Calculated properties

Within HISS, BiSbTe3 (Pmn2_1) (remark: doubtful) is found to have a me* of 0.22 m_e.
Cd5SeS2Te2 (Cm) was studied in r2SCAN, where its me* equals 0.10 m_e.
InGa3Al2P6 (C2) was studied in BEEF-vdW, where its me* equals 0.20 m_e.
BaSr5S3I6 (Cm) was studied in rVV10 (remark: doubtful), where its me* equals 0.86 m_e.
ScAgF4 (P21/c) was studied in r2SCAN, where its me* equals 0.64 m_e.
Within PBEsol, Be2ZnCd2SSe4 (Cm) is found to have a me* of 0.15 m_e.
GaAl2PSb2 (Imm2) was studied in r2SCAN, where its me* equals 0.20 m_e.
Within r2SCAN, NaLa2TlSeS3 (Pm) is found to have a me* of 0.96 m_e.
CsRbAs3 (Fmmm) was studied in r2SCAN+D4 (remark: doubtful), where its me* equals 0.61 m_e.
hafnium germanate (I4_1/amd) was studied in OFR2, where its me* equals 0.45 m_e.
In2TeS (Pmn2_1) was studied in HSE06 (remark: doubtful: the k-points may have missed a band edge, or a crossing of bands), where its me* equals 0.26 m_e.
Hg3Zn3Se2S2Te2 (Cm) was studied in r2SCAN, where its me* equals 0.06 m_e.
CuNbO3 (P2_1/c) was studied in SG4, where its me* equals 1.21 m_e.
CsS (P-62m) was studied in PBEsol, where its me* equals 0.58 m_e.
Within PBEsol, MgLaInSiO6 (I-4) is found to have a me* of 0.43 m_e.
Ba2Sr2N2FBr (P2/m) was studied in r2SCAN (remark: doubtful), where its me* equals 0.61 m_e.
Within LDA, HfSn2S6 (C2/m) is found to have a me* of 0.76 m_e.
Be2MgZnGe4N8 (Pm) was studied in r2SCAN, where its me* equals 0.24 m_e.
Within r2SCAN, InGaAl8N10 (P4/m) is found to have a me* of 0.41 m_e.
Within TASK, RbLiBr2 (P4/nmm) is found to have a me* of 0.43 m_e.
Mg4SeSTe2 (I-4) was studied in r2SCAN, where its me* equals 0.22 m_e.
Bi8S9O3 (P1) was studied in PBEsol, where its me* equals 0.46 m_e.
BiSb3Te6 (P2_1/m) was studied in r2SCAN, where its me* equals 0.20 m_e.
Within r2SCAN, Na2ZrTeO6 (R-3) is found to have a me* of 0.52 m_e.